Simulation summary

| compound | functional | valence offset (film less substrate) [eV] | conduction offset (film less substrate) [eV] |
|---|---|---|---|
| Fm-3m Mg2Ge(111) on F-43m GaAs(110) | r²SCAN+rVV10 with HSE06 band edges | 0.436 | -0.449 |